We ran r²SCAN on BW2 (space group Pbcn, orthorhombic) (fixed W2C cell) and found that its DOS within ~0.4 eV of EF is 0.378 states/eV per atom.
When LaYRu6Si4 (space group Pmmm) (-3% biaxial strain in the (010) plane, other dimensions held) is calculated with PBEsol, the DOS within ~0.4 eV of EF is 0.682 states/eV per atom, the strain energy is 44.72 meV atom⁻¹ and the mean in-plane stress (negative in compression) is -15.97 GPa.
When CoNi2Ru2Si10 (space group R3m, rhombohedral) (4 GPa) is calculated with r²SCAN, the DOS within ~0.4 eV of EF is 0.302 states/eV per atom.
When C2HfTa (space group P2/m, monoclinic) (fixed TiTaC2 cell) is calculated with LAK, the DOS within ~0.4 eV of EF is 0.213 states/eV per atom.
When Fe3O10P2 (space group C2/m, monoclinic) is calculated with BLYP, the DOS within ~0.4 eV of EF is 0.311 states/eV per atom, the near-EF spin polarization is -32.24 % and the highest spin magnetic moment among all atomic sites is 3.803 Bohr magnetons.
We ran r²SCAN on SnCSe4 (space group C2/m) and found that its DOS within ~0.4 eV of EF is 0.343 states/eV per atom.
When CoNiSi4 (space group R-3m, rhombohedral) (+0.5% uniaxial strain parallel to [1-100]) is calculated with PBEsol, the DOS within ~0.4 eV of EF is 0.203 states/eV per atom, the strain energy is 0.198 meV atom⁻¹ and the applied uniaxial stress (σ > 0 for tension) is 1.085 GPa.
We ran LDA on Ge2InSbTe5 (space group P-3m1) (P-3m1 order with 33% unlike pairs) and found that its DOS within ~0.4 eV of EF is 0.332 states/eV per atom and its energy relative to the ordered P3m1 structure is 1.602 meV atom⁻¹.
We ran r²SCAN on CoNi3Si8 (space group Cmmm, orthorhombic) and found that its DOS within ~0.4 eV of EF is 0.163 states/eV per atom.
We ran SCAN on ordered Sn0.5Si0.5C (space group P3m1, trigonal) and found that its DOS within ~0.4 eV of EF is 0.150 states/eV per atom.
We ran PBE on ordered Hf0.25Zr0.25Ti0.5GeSi (space group C2, monoclinic) (-2.4% uniaxial strain parallel to [100]) and found that its DOS within ~0.4 eV of EF is 0.324 states/eV per atom.
We ran TPSS on Fe2KS6 (space group Fd-3m, cubic) (remark: not the ground state) and found that its DOS within ~0.4 eV of EF is 0.744 states/eV per atom, its near-EF spin polarization is -29.44 % and its highest spin magnetic moment among all atomic sites is 1.768 Bohr magnetons.
When Mo6Te8Tl (space group R-3, rhombohedral) (fixed Mo6TlSe8 cell) is calculated with PBE, the DOS within ~0.4 eV of EF is 0.431 states/eV per atom.
We ran LDA on ReS4W (space group Pm, monoclinic) and found that its DOS within ~0.4 eV of EF is 0.312 states/eV per atom.
When CoZnO2 (space group Cm) (-3% biaxial strain in the (001) plane) is calculated with PBEsol (remark: doubtful), the DOS within ~0.4 eV of EF is 0.442 states/eV per atom.
We ran rSCAN on FeLi3N2 (space group Ibam, orthorhombic) (under +1.8% shear between [001] and [100]) and found that its DOS within ~0.4 eV of EF is 0.390 states/eV per atom, its near-EF spin polarization is 45.00 % and its highest spin magnetic moment among all atomic sites is 1.966 Bohr magnetons.